Simulation summary

At the r2SCAN meta-GGA level, Cr3Au5 in Cmmm (+3% biaxial strain in the (001) plane, other dimensions held) (remark: not the ground state) shows a computed band-gap energy of 0.0 eV.